tetragonal barium iridium silver carbide Ba2IrAgC (P4/mmm)
functional: r²SCAN
calculated band gap: 0.00 eV

tetragonal Ru-Al compound RuAl5 (I4/mcm)
functional: SevenNet-l3i5 (machine-learned potential)
enthalpy of formation: -0.41 eV atom⁻¹

cubic BaOsO3, under 16 GPa
functional: r²SCAN+SOC
electronic density of states near the Fermi level (within about 0.2 eV): 0.593 states/eV per atom

triclinic Li2 S2 Sc1 Se2 Tl1 (P1)
functional: PBEsol
v_t (polycrystal): 1.575 km/s
Debye temperature from elastic constants: 182.0 K